rVV10 predicts that MnTeF (No. 156) (remark: not the ground state) has a formation energy per atom of -1.05 eV atom⁻¹.